Computed values

Calculations on the reaction Ti(NH3)Cp2* → Ti(NH3)(Cp)* + (Cp)* on N/Ti-terminated TiN(100) with optB88-vdW//rev-vdW-DF2 (remark: this method puts whole depositions too far uphill) yield a reaction energy for separately adsorbed reactants and products of -0.01 eV.
With ωB97M-V//r²SCAN+rVV10, we obtain for the reaction O-SiH(NMe2)2* + O → O-SiH(NMe2)(NMeCH2)* + OH (hydrogen abstraction by a radical; following O-H* + SiH(NMe2)3 → O-SiH(NMe2)2* + HNMe2; the grafted Si is bonded to one O of the surface) on low-cristobalite SiO2(101) with 4.9 single silanol groups per square nanometre (periodic surface cell, 1.63 nm²) (remark: not checked against measurements) a net reaction energy including product desorption, from separated reactants to separated products of -0.43 eV and a reaction energy for the lowest-energy site found, between separated reactants and separated products of -0.46 eV.
Calculations on the reaction Mo((CH3)3CN)2(CH3NCH2)(N(CH3)2)* → Mo((CH3)3CN)2(N(CH3)2)* + CH3NCH2* on Mo(321) with r²SCAN+rVV10//rev-vdW-DF2 (remark: this method puts whole depositions too far uphill) yield a reaction energy for separately adsorbed reactants and products of -1.46 eV.
With HSE06-D3(BJ)//r²SCAN+rVV10 with a ωB97M-V cluster correction, we obtain for the reaction InCl3(g) → InCl2* + Cl* (dissociative adsorption) at two bonded surface atoms (bare Si and bare Si) on otherwise H-terminated Si(110) (periodic surface cell, 1.25 nm²) (remark: not checked against measurements) a reaction energy with the separated reactants as the zero of energy, to the product of -3.21 eV.
Calculations on cyclo[CH(O)CHCHCHCHCH]* → cyclo[CCHCH(O)CHCHCH]* + H* on Ir(111) with rev-vdW-DF2 (remark: not checked against measurements) yield a reaction energy for separately adsorbed reactants and products of 0.54 eV.
With PBE0-D3(BJ) on r²SCAN+rVV10 geometries, we obtain for the reaction Si-O + HF → Si-F + H-O of one molecule with one Si-O bond in amorphous Al2SiO5 (at one 1.63 Å bond picked as typical, with the attacked Si bonded to 4 O, and the leaving O to 2 Si at an angle of 170° to the bond) (remark: the same calculation in r2SCAN+rVV10 missed its lab check on reaction energies; a learned potential made the glass; other bonds change too; the search is unsure in glasses with a metal) a ΔEr with respect to the isolated gas molecule and the empty glass host (exothermic if < 0) of 0.02 eV.
Calculations on the reaction CH3CN* + O* → CH2CN* + OH* on W(110) with RPBE//rev-vdW-DF2 (remark: not checked against measurements) yield a reaction energy for separately adsorbed reactants and products of 1.70 eV.
Calculations on surface scission of the Al–N(CH3)3 bond, Al(N(CH3)3)* → Al* + N(CH3)3*, on NiAl(110) with mixed Al/Ni termination with optB88-vdW//rev-vdW-DF2 (remark: this method puts whole depositions too far uphill) yield a reaction energy for separately adsorbed reactants and products of 0.32 eV.
With optB88-vdW//r²SCAN+rVV10, we obtain for the reaction [C5H7O2]* + Hf(NMe2)4 → NMe2* + [C5H7O2]Hf(NMe2)3* (Hf(NMe2)4 = tetrakis(dimethylamido)hafnium) at a full inhibitor layer of acetylacetone (enol) (bound by Hacac + OH* → C5H7O2* + H2O; 3.6 per nm²), less one molecule per cell, on a-Al2O3 with a surface OH coverage of 7.2 per nm² (simulation cell cross-section 1.11 nm²) (remark: not checked against measurements; one patch of a glass that a learned potential made; the slab has a lower form) a final-state energy with products adsorbed, relative to reactants at infinite separation of 0.06 eV.
With rev-vdW-DF2, we obtain for the reaction CH3CH2CHC* → CH3CHCHC* + H* on Sc/Si-terminated ScSi(010) (axes c < a < b) (remark: not checked against measurements; the program warned about an electronic state) a reaction energy for separately adsorbed reactants and products of -0.03 eV.
Calculations on the Co(CH2CHCH2)(CO)3* fragmentation step giving Co(CO)3* + CH2CHCH2* on a CoSi(100) slab with an Co/Si mixed termination with r²SCAN+rVV10//rev-vdW-DF2 (remark: this method puts whole depositions too far uphill; the energy of spin polarization is rev-vdW-DF2's; the slab's lower magnetic state isn't used) yield a reaction energy for separately adsorbed reactants and products of -1.70 eV.
With r²SCAN on r²SCAN+rVV10 geometries, we obtain for the reaction Hf-O + HCl → Hf-Cl + H-O of one molecule with one Hf-O bond in amorphous HfSiO4 (lowest found in a search over such bonds) (remark: the same calculation in r2SCAN+rVV10 missed its lab check on reaction energies; a learned potential made the glass; the search is unsure in glasses with a metal; the attacked bond doesn't fully break) a ΔEr with respect to the isolated gas molecule and the empty glass host (exothermic if < 0) of -1.11 eV.
With RPBE//rev-vdW-DF2, we obtain for the reaction N2H4* → NH2NH* + H* on Rh(211) precovered with 9.4 NH per nm² (1.07 nm² cell) (remark: not checked against measurements) a reaction energy for separately adsorbed reactants and products of 0.12 eV.
With HSE06-D3(BJ)//r²SCAN+rVV10, we obtain for the reaction O-H* + RuCpEt(CO)2 → O-Ru(C5H5)(CO)2* + C2H6 (RuCpEt(CO)2 = dicarbonyl(cyclopentadienyl)(ethyl)ruthenium) on a-HfO2 with a surface OH coverage of 6.7 per nm² (simulation cell cross-section 1.19 nm²) (remark: not checked against measurements; one patch of a glass that a learned potential made) a final-state energy with products adsorbed, relative to reactants at infinite separation of -1.22 eV, a net reaction energy with reactants and products at infinite separation of -0.83 eV and a byproduct desorption energy, E_des of 0.39 eV.
With r²SCAN+rVV10, we obtain for the reaction Mo(cht)(CO)2* + H2 → MoH(cht)(CO)2* + H* (with that H on an atom that held the fragment) on amorphous Si3N4 with 4.3 NH2 and 4.3 NH per nm², carrying the product of Mo(cht)(CO)3 → Mo(cht)(CO)2* + CO (1.16 nm² cell) (remark: not checked against measurements; its edge-sharing tetrahedra may be unusually reactive; one patch of a glass that a learned potential made; other bonds change too; the reference surface relaxed to a lower form; the slab has a lower form) a final-state energy with products adsorbed, relative to reactants at infinite separation of 0.46 eV.
With optB88-vdW//rev-vdW-DF2, we obtain for CHC(a) → C2(a) + H(a) on HfN(100)-Hf/N (remark: not checked against measurements; the program warned about an electronic state) a reaction energy for separately adsorbed reactants and products of 0.29 eV.